Calculated properties

| crystal | symmetry | system | functional | result |
|---|---|---|---|---|
| Ta3In | Pm-3n | - | DFT-PBEsol | DOS within ~0.2 eV of EF 1.469 states/eV per atom; energy relative to the P4/mmm phase 81.30 meV/atom |
| SrMg2H6 | P-31m | -1.5% biaxial strain in the (11-20) plane | optPBE-vdW | V/N 12.9 Å^3/atom |